Sr3Ru(CN)3(10-10) slab (P63/m, No. 176), N-terminated, with Sr beneath / DFT (r2SCAN) / shift of the outer N atoms toward the vacuum, relative to the slab midplane -0.05 Å
BiCuOSe(101) slab (P4/nmm, No. 129), Se-terminated, with CuO beneath / DFT (r2SCAN) / energy of filled surface states above the top of the valence band 0.46 eV / isotropic surface stress f (tensile positive) -0.1 N/m
Ba3SnP3 (P21/c), (100) surface, ending in Ba over SnP / r²SCAN+rVV10 / γ_surf 0.8 J/m2
C8H8BF2LiN2O4(110) slab (P21/m, No. 11), F-terminated, with H (out of CH2), BO (out of BOF), F (out of NF), C, H, COH (out of COH3), CO (out of COH) and C2H beneath, from the bulk band edges / hybrid DFT (HSE06) / EA 3.3 eV
HP-clinoenstatite MgSiO3, Ce_Mg, site 4e at 0 0.73 0.25 / r²SCAN with HSE06 band edges / emission linewidth at 300 K for electron capture by the +2 charge state 0.73 eV
Ca7NbSi4O17F (Pc, No. 7), v_Ca, site 2a at 0 0.12 0 / r²SCAN with HSE06 band edges / E(-1/-2) - E_VBM 2.17 eV / E_CBM - E(-1/-2) 3.42 eV
LaV3O9 (P21/m), self-trapped electron / DFT (r2SCAN) / stabilisation energy of the self-trapped state 0.50 eV / E_c − E_t 1.34 eV / distortion energy E_dist 0.84 eV / activation energy for hopping 0.18 eV
Zn2SnO4(110) slab (Cmmm, No. 65), Zn-terminated, with O beneath / DFT (r2SCAN) / isotropic surface stress f (tensile positive) 0.4 N/m
Ba4IrO6(10-11) slab (R-3c, No. 167), terminated by half a layer of O, with half a layer of Ir, half a layer of O and Ba beneath, from the bulk band edges / DFT (r2SCAN) / EA 2.9 eV
Sc5TiCu6 (Immm, No. 71), v_Ti (q = 0), Ti-rich / DFT (r2SCAN) (remark: ends as Cu on Ti's site beside a vacancy of Cu) / formation energy E_f 1.3 eV
Mn5Ge2(110) slab (Ibam, No. 72), Mn-terminated, with Ge beneath / DFT (r2SCAN) / γ_surf 1.3 J/m2
Cr4GeS8(111) slab (F-43m, No. 216), Cr-terminated, with 4 S beneath, from the bulk band edges / DFT (r2SCAN) / EA 4.3 eV